Computed values

r2SCAN gives a Ga atom (bonded to 5 O; 3.07 Å from the defect) at an O vacancy (charge +2; the missing O was bonded to 2 In and 1 Zn; nearest metals In at 1.7 Å, In at 2.4 Å, Zn at 2.8 Å, Ga at 3.1 Å and Zn at 3.5 Å) in In-Ga-Zn oxide (amorphous, 2:1:2 metal atomic ratio) (remark: such values missed their lab check; a learned potential made the glass; the sign means little, as η is near 1) a ⁷¹Ga NMR quadrupolar coupling parameter C_Q of 14.7 MHz and a quadrupole asymmetry parameter η of 0.92.
rev-vdW-DF2//r²SCAN+rVV10 gives the reaction Ca(HCOO)2* → Ca vacancy + Ca(HCOO)2(g) at a top Ca atom (originally bonded to 7 F) on (111) CaF2 surface (1.52 nm² cell) (remark: not checked against measurements) an energy required for desorption of the etch product of 4.89 eV.
RPBE//rev-vdW-DF2 gives the reaction Rh(EtCp)(chd)* → Rh(cyclo[CH2CHCHCHCHCH])(EtCp)* + H* on Rh(211) precovered with 1.1 (EtCp) per nm² (1.78 nm² cell, chd: 1,3-cyclohexadiene) (remark: an adsorbate's ring lies on the surface, and has nearly left its metal; the reactant is unbound in this method, so this means little) an Ea from the adsorbed reactant of 0.53 eV.
RPBE//rev-vdW-DF2 predicts that the formation of SiH3* and hfac* from SiH3OC(CF3)(CHC(CF3)(O))* on the (111) facet of Ir (hfac: hexafluoroacetylacetonate) (remark: not checked against measurements) has a reaction energy for separately adsorbed reactants and products of 0.10 eV.
HSE06 gives substitutional palladium on the gallium site (Pd(Ga)) in monoclinic Ga2O3 (on the Ga site with 6 O neighbours at a mean 2.00 Å, net spin 1 μB at charge 0 and 2 μB at charge -1) (remark: the host also self-traps holes; such energies were too low in their lab check) a vertical emission energy for radiative capture of a hole by the defect in charge state -1 of 1.92 eV.
r²SCAN on r²SCAN+rVV10 geometries gives 2H-MoSe2 (P63/mmc) with a substitutional Br_Se density of 6.7×10²⁰ cm⁻³ (2.08% of the Se sublattice) (bulk layered crystal, periodic array of neutral dopants, at the undoped r2SCAN+rVV10 lattice, no spin-orbit coupling) (remark: the same calculation in HSE06 missed its lab check) a computed doping-induced change in the separation of the host-like conduction and valence band edges of -0.043 eV.
ωB97M-V/SMD//B3LYP-D4 predicts that H3O⁺-assisted hydrolysis of Ge(OGeH3)2(OH)–OGeH3 (a cluster mimicking GeO2) at the Ge–O bond in water (3 further explicit waters, etchant at 1 mol/L, associative path) (remark: this method missed its lab check; probably too high, as the hydronium must stay beside the bond) has a gas-phase electronic term ΔE‡_gas of the Gibbs energy of activation at 25 °C of -114.3 kJ mol⁻¹, a continuum solvation correction ΔΔG_solv to the free-energy barrier at 25 °C of 82.1 kJ mol⁻¹, a zero-point component ΔE_ZPE of the Gibbs activation energy at 25 °C of 13.5 kJ mol⁻¹, a thermal enthalpy part of the Gibbs energy barrier at 25 °C of -7.0 kJ mol⁻¹ and a −TΔS‡ at 25 °C of 70.7 kJ mol⁻¹.
HSE06 gives substitutional germanium on the hafnium site (Ge(Hf)) in zircon-type HfSiO4 (net spin 1 μB at charge -1 and 0 μB at charge -2) (remark: one charge is never the lowest (negative U); such energies were too low in their lab check) a vertical emission energy for radiative electron capture at charge state -1 of 1.86 eV, a vertical absorption energy for exciting an electron from the defect at charge -2 to the conduction band of 4.65 eV, a vertical emission energy for radiative capture of a hole by the defect in charge state -2 of 2.59 eV and a vertical excitation energy from the VBM to the defect level, initial charge state -1 of 5.38 eV.
binary-encounter-Bethe (BEB) theory on G0W0 levels//ωB97X-D3(BJ) gives gaseous GeH2(OH2) (name: aquadihydridogermanium) (remark: not checked against measurements) a total ionization cross section at an incident electron energy of 10 eV of 0.497 Å², a total ionization cross section at an incident electron energy of 12 eV of 1.31 Å², a total ionization cross section at an incident electron energy of 15 eV of 2.53 Å², a total ionization cross section at an incident electron energy of 20 eV of 4.26 Å², a total ionization cross section at an incident electron energy of 30 eV of 6.41 Å² and a total ionization cross section at an incident electron energy of 50 eV of 7.68 Å².
LAK on r²SCAN geometries predicts that Ti-doped ZnO (P63mc, 6.25% of Zn sites substituted, 2.6×10²¹ cm⁻³) (periodic array of neutral dopants, at the undoped r2SCAN lattice, site symmetry m, no spin-orbit coupling) (remark: the same calculation in HSE06 missed its lab check; another form is close in energy, and other methods may prefer it) has a height of the Fermi level above the valence band top of 3.159 eV, an absorption-edge blueshift of 1.919 eV, an optical (conductivity) effective mass of electrons of 0.605 m0 and a ħω_p of 2.46 eV.
RPBE on r²SCAN geometries gives a lithium interstitial (Li(i)) in orthorhombic Ni2Si (#62) (remark: not checked against measurements) a dissolution energy of Li, referenced to bulk Li of 2.50 eV.
r2SCAN predicts that substitutional germanium (Ge(W)) in cubic W (#223) (the lowest of the inequivalent sites) (remark: not checked against measurements) has a dissolution energy of Ge, referenced to bulk Ge of 0.89 eV.
r²SCAN+rVV10 gives the band of the Ge-Cl stretch of Cl bonded to Ge (8 modes per cell) on dimerized Ge(100) slab (2×1 reconstruction, one terminal Cl per dimer atom) (1.3 nm² cell) a harmonic frequency ω of the band's lowest-frequency mode of 399 1/cm, an ω_harm (highest mode of the band) of 437 1/cm, a harmonic vibrational frequency for an electric field normal to the surface of 437 1/cm and a harmonic wavenumber ν̃ probed by an in-plane electric field of 408 1/cm.
one-shot HSE06 on r²SCAN+rVV10 orbitals and geometries gives an isolated slab with 8 metal-atom layers built from bulk antipolar Pbca HfO2 in the (201) orientation (indexed on a 10.0 × 5.2 × 5.0 Å cell, with 3 H2O taken up on each face per 74 Å² cell) (remark: the same calculation in r2SCAN+rVV10 missed its lab check) a γ_surf (mean of both faces, relative to the crystal and free H2O at 0 K) of 0.49 J m⁻² and an average adsorption energy E_ads per H2O molecule, referenced to the clean slab (negative if favourable) of -1.703 eV.
r2SCAN gives a Ga atom (bonded to 4 O at 1.78 to 1.87 Å) in amorphous In-Ga-Zn oxide (In:Ga:Zn = 1:2:1) (defect-free, quenched sample 6) (remark: such values missed their lab check; a learned potential made the glass) a ⁷¹Ga NMR quadrupolar coupling parameter C_Q of 31.8 MHz and a quadrupole asymmetry parameter η of 0.69.
LAK on r²SCAN geometries gives an O atom (bonded to 3 In and 1 Ga; 2.38 Å from the defect) at an O vacancy holding two H (charge +2; as one H on metal and a hydroxyl; the missing O was bonded to 2 In and 1 Ga; nearest metals Ga at 1.8 Å, In at 2.0 Å, In at 2.3 Å, In at 3.2 Å and In at 3.5 Å) in amorphous In-Ga-Zn oxide (In:Ga:Zn = 10:1:1) (remark: such values missed their lab check; a learned potential made the glass; the sign means little, as η is near 1) a NQCC C_Q for ¹⁷O of 2.80 MHz.
HSE06 gives C in place of Si close to the boundary between the SiO2 film and the 4H-SiC(11-20) substrate (4.8 Å into the amorphous SiO2 from interface 2, at a site bonded to 4 O) (remark: one site in one model) a M_tot (spin) for charge state 0 of 0.00 μB, a d(C–O), shortest bond of the C atom, q = 0 of 1.371 Å and an IAO charge on the carbon atom (q = 0) of 0.80 e.
PBEsol gives the band of the S-H stretch of weakly hydrogen-bonded SH bonded to three Zn (one mode per cell) at the reacting site before the step S-H* + HfCl4 → S-HfCl3* + HCl on zinc-blende ZnS(110), with one H2S for each top Zn, a third of them split into SH and H (1.2 nm² cell) a ⟨d⟩ of the stretching bonds of 1.373 Å.
r²SCAN + harmonic transition-state theory predicts that an intact Si–O bond close to the SiO2/polar-face GaN interface (1.3 Å into the amorphous SiO2 from interface 1, the Ga face, (0001), of GaN against SiO2, total charge 0, reaction: Si-O + NH3 → Si-NH2 + H-O) (remark: one path at one site in one model; only H's modes are counted, with one too many at the saddle; no tunnelling; not checked against measurements) has a forward H/D kinetic isotope effect at 125 °C of 1.5, a forward H/D kinetic isotope effect at 400 °C of 1.2, a kinetic isotope effect on the reverse rate constant, kH/kD, at 125 °C of 1.2 and a kinetic isotope effect on the reverse rate constant, kH/kD, at 400 °C of 1.2.
HISS + one-dimensional multiphonon theory with HSE06 coupling gives the nitrogen–scandium complex (N(i)–Sc(Ga)) in wurtzite GaN (#186) (net spin 2 μB at charge +1 and 1 μB at charge 0) (remark: such values missed their lab check badly, and real capture can be far faster) a direct multiphonon hole capture cross-section at 300 K, charge state 0 of 8.7e-16 cm².
PBEsol predicts that a perovskite cell of 8 BaZrO3 units with co-substitution of 1 Zr by Y and 1 O by F (lowest arrangement found, stress-free, space group Cm, pseudocubic axes a ≤ b ≤ c) (remark: the same calculation in r2SCAN+rVV10 missed its lab check; the cell is polar, so this may be a frozen ferroelectric's response) has a soft phonon frequency for polarization along a of 103 1/cm, a soft-mode frequency (E ∥ b) of 102 1/cm, a soft-mode frequency along the c axis of 102 1/cm, a soft-mode fraction of the ionic dielectric constant along a of 0.39, a soft-mode fraction of the ionic dielectric constant along b of 0.16 and a relative contribution of the soft mode to the lattice dielectric constant along c of 0.16.
ωB97M-V//ωB97X-D3(BJ) gives the gas-phase dissociation Si(NMe2)2(OMe)⁺ → Si(NMe2)(OMe) + NMe2⁺ (rearranged) (remark: not checked against measurements) a dissociation energy (T = 0 K) of 2.31 eV.
rev-vdW-DF2 gives the dissociation of AlH(CH3)2* into AlH(CH3)* and CH3* on the Al/Ir-terminated IrAl(110) surface precovered with 15.6 Ir atoms per nm² (1.02 nm² cell) (remark: this method missed its lab check on clean surfaces' barriers; the clean surface was searched harder than the layer; the clean surface's value is doubtful; further bonds break past the saddle) a transition-state destabilization relative to the clean surface, both energies referenced to the gas (positive = less stable) of -0.46 eV.
transition-state theory with Eckart tunneling on ωB97M-V//ωB97X-D3(BJ) predicts that the gas-phase protolysis Ga(C2H5)3 + HBr → Ga(C2H5)2Br + C2H6 (remark: this method missed its lab check on rates) has a log10 of the high-pressure-limit rate constant (cm³ molecule⁻¹ s⁻¹) at 100 °C of -14.8, a log10 of the high-pressure-limit rate constant (cm³ molecule⁻¹ s⁻¹) at 200 °C of -14.5, a log10 of the high-pressure-limit rate constant (cm³ molecule⁻¹ s⁻¹) at 300 °C of -14.3 and a log10 of the high-pressure-limit rate constant (cm³ molecule⁻¹ s⁻¹) at 400 °C of -14.1.